the gas-phase protolysis RhCl3 + (CH3)3CNH2 → Rh((CH3)3CNH)Cl2 + HCl / transition-state theory with Eckart tunneling on ωB97M-V//ωB97X-D3(BJ) (remark: this method missed its lab check on rates; a ground state's spin is unsure; needs a change of spin, so may be far slower; overstated, as the saddle lies below the reactants; the pair may be trapped as a complex) / high-pressure-limit log₁₀(reaction efficiency per collision) on the singlet PES at 100 °C: -2.0 / high-pressure-limit log₁₀(reaction efficiency per collision) on the singlet PES at 200 °C: -2.8 / high-pressure-limit log₁₀(reaction efficiency per collision) on the singlet PES at 300 °C: -3.4 / high-pressure-limit log₁₀(reaction efficiency per collision) on the singlet PES at 400 °C: -3.7
the gas-phase protolysis WCl6 + PH3 → W(PH2)Cl5 + HCl / transition-state theory with Eckart tunneling on ωB97M-V//ωB97X-D3(BJ) (remark: this method missed its lab check on rates) / common logarithm of the limiting high-pressure reaction probability per collision at 100 °C: -20.3 / common logarithm of the limiting high-pressure reaction probability per collision at 200 °C: -16.8 / common logarithm of the limiting high-pressure reaction probability per collision at 300 °C: -14.5 / common logarithm of the limiting high-pressure reaction probability per collision at 400 °C: -12.8
vapor-phase protolysis SiF(CH$_3$)$_2$(N(CH$_3$)$_2$) + HF → SiF$_2$(CH$_3$)(N(CH$_3$)$_2$) + CH$_4$ / transition-state theory with Eckart tunneling on ωB97M-V//ωB97X-D3(BJ) (remark: this method missed its lab check on rates) / common logarithm of the limiting high-pressure reaction probability per collision at 100 °C: -21.0 / common logarithm of the limiting high-pressure reaction probability per collision at 200 °C: -17.5 / common logarithm of the limiting high-pressure reaction probability per collision at 300 °C: -15.3 / common logarithm of the limiting high-pressure reaction probability per collision at 400 °C: -13.6
gas-phase formation of Ta(CH$_3$O)$_4$(SiH$_3$) and CH$_3$OH from Ta(CH$_3$O)$_5$ and SiH$_4$ by silylation / transition-state theory with Eckart tunneling on ωB97M-V//ωB97X-D3(BJ) (remark: not checked against measurements) / common logarithm of the limiting high-pressure reaction probability per collision at 100 °C: -23.2 / common logarithm of the limiting high-pressure reaction probability per collision at 200 °C: -19.2 / common logarithm of the limiting high-pressure reaction probability per collision at 300 °C: -16.6 / common logarithm of the limiting high-pressure reaction probability per collision at 400 °C: -14.7
the gas-phase oxygen transfer MoCp2 + N2O → MoOCp2 + N2 / transition-state theory with Eckart tunneling on ωB97M-V//ωB97X-D3(BJ) (remark: this method missed its lab check on rates; spin-contaminated; needs a change of spin, so may be far slower; another path, which needs no crossing of spins, may set the rate; overstated, as the saddle lies below the reactants; a far lower saddle may exist) / high-pressure-limit log₁₀(reaction efficiency per collision) on the singlet PES at 100 °C: -0.8 / high-pressure-limit log₁₀(reaction efficiency per collision) on the singlet PES at 200 °C: -1.6 / high-pressure-limit log₁₀(reaction efficiency per collision) on the singlet PES at 300 °C: -2.2 / high-pressure-limit log₁₀(reaction efficiency per collision) on the singlet PES at 400 °C: -2.5
gas-phase ligand-exchange reaction SiH$_2$I$_2$ + Ga(CH$_3$)$_3$ → SiHI$_2$CH$_3$ + GaH(CH$_3$)$_2$ / transition-state theory with Eckart tunneling on ωB97M-V//ωB97X-D3(BJ) (remark: not checked against measurements) / common logarithm of the limiting high-pressure reaction probability per collision at 100 °C: -18.3 / common logarithm of the limiting high-pressure reaction probability per collision at 200 °C: -15.7 / common logarithm of the limiting high-pressure reaction probability per collision at 300 °C: -14.0 / common logarithm of the limiting high-pressure reaction probability per collision at 400 °C: -12.8
gas-phase ligand-exchange reaction Ni(acac)2 + SiH$_2$I$_2$ → Ni(acac)I + SiH$_2$IOC(CH$_3$)(CHC(CH$_3$)(O)), acac: acetylacetonate / transition-state theory with Eckart tunneling on ωB97M-V//ωB97X-D3(BJ) (remark: not checked against measurements; a ground state's spin is unsure; overstated, as the saddle lies below the reactants) / common logarithm of the limiting high-pressure reaction probability per collision at 100 °C: -8.2 / common logarithm of the limiting high-pressure reaction probability per collision at 200 °C: -8.1 / common logarithm of the limiting high-pressure reaction probability per collision at 300 °C: -8.0 / common logarithm of the limiting high-pressure reaction probability per collision at 400 °C: -7.9
gas-phase ligand exchange Mo((CH3)3CN)2(N(CH3)2)2 + SiH2Cl2 → Mo((CH3)3CN)2(N(CH3)2)Cl + SiH2ClN(CH3)2 / transition-state theory with Eckart tunneling on ωB97M-V//ωB97X-D3(BJ) (remark: not checked against measurements; overstated, as the saddle lies below the reactants) / common logarithm of the limiting high-pressure reaction probability per collision at 100 °C: -8.2 / common logarithm of the limiting high-pressure reaction probability per collision at 200 °C: -8.2 / common logarithm of the limiting high-pressure reaction probability per collision at 300 °C: -8.2 / common logarithm of the limiting high-pressure reaction probability per collision at 400 °C: -8.1
WF$_5$I + HI → WF$_4$I$_2$ + HF (gas-phase protonolysis) / transition-state theory with Eckart tunneling on ωB97M-V//ωB97X-D3(BJ) (remark: this method missed its lab check on rates; part of the path wasn't followed, so the barrier may be higher) / common logarithm of the limiting high-pressure reaction probability per collision at 100 °C: -19.1 / common logarithm of the limiting high-pressure reaction probability per collision at 200 °C: -16.0 / common logarithm of the limiting high-pressure reaction probability per collision at 300 °C: -13.9 / common logarithm of the limiting high-pressure reaction probability per collision at 400 °C: -12.4
gas-phase ligand-exchange reaction GeH$_4$ + AlI$_3$ → GeH$_3$I + AlHI$_2$ / transition-state theory with Eckart tunneling on ωB97M-V//ωB97X-D3(BJ) (remark: not checked against measurements) / common logarithm of the limiting high-pressure reaction probability per collision at 100 °C: -16.1 / common logarithm of the limiting high-pressure reaction probability per collision at 200 °C: -13.5 / common logarithm of the limiting high-pressure reaction probability per collision at 300 °C: -11.8 / common logarithm of the limiting high-pressure reaction probability per collision at 400 °C: -10.6
protolysis reaction Al(CH$_3$)$_2$Cl(g) + CH$_3$C(O)OH(g) → Al(CH$_3$C(O)O)(CH$_3$)Cl(g) + CH$_4$(g) / transition-state theory with Eckart tunneling on ωB97M-V//ωB97X-D3(BJ) (remark: this method missed its lab check on rates; in ωB97M-V at 300 °C it's limited by collisions, so only an upper bound; overstated, as the saddle lies below the reactants) / common logarithm of the limiting high-pressure reaction probability per collision at 100 °C: 0.0 / common logarithm of the limiting high-pressure reaction probability per collision at 200 °C: 0.0 / common logarithm of the limiting high-pressure reaction probability per collision at 300 °C: 0.0 / common logarithm of the limiting high-pressure reaction probability per collision at 400 °C: -0.3
the gas-phase oxidative addition IrCl(CO)2 + SiH2Cl2 → Ir(SiH2Cl)Cl2(CO)2 / transition-state theory with Eckart tunneling on ωB97M-V//ωB97X-D3(BJ) (remark: this method missed its lab check on rates; overstated, as the saddle lies below the reactants; may be far slower at low pressure) / common logarithm of the limiting high-pressure reaction probability per collision at 100 °C: -1.3 / common logarithm of the limiting high-pressure reaction probability per collision at 200 °C: -2.3 / common logarithm of the limiting high-pressure reaction probability per collision at 300 °C: -2.9